First-principles data

| crystal | symmetry | theory | elastic stiffness constant C44 [GPa] | Poisson's ratio νH in the Hill approximation | aggregate compressional wave velocity VP [km/s] | transverse wave speed cT in a polycrystalline solid [km/s] | ΘD (elastic) [K] |
|---|---|---|---|---|---|---|---|
| LiZrPtIn | F-43m | GGA-PBEsol | 99.62 | 0.278 | 4.760 | 2.640 | 341.2 |
| YSc₂InN | P4/mmm | PET-OMAD-S (machine-learned potential) | 65.11 | 0.208 | 6.020 | 3.654 | 452.8 |
| Sc₃Ni₂Zn | P4/mmm | HSE | 52.83 | 0.280 | 5.589 | 3.088 | 400.5 |
| HfPtO₄ | I4₁md | SevenNet-l3i5+D3(BJ) (machine-learned potential) | 70.67 | 0.369 | 5.572 | 2.539 | 372.5 |